[DFT-r2SCAN] monoclinic Ba2C2Br (space group C2/c, no. 15): mean bond length between the Br site and its 6 nearest neighbours = 3.460 Å